Simulation summary

Hf3 N5 Ti2 [R$\bar{3}$m, rhombohedral]
functional: DFT (PBE)
density of electronic states g(E) within roughly 0.4 eV on either side of the Fermi level: 0.377 states/eV per atom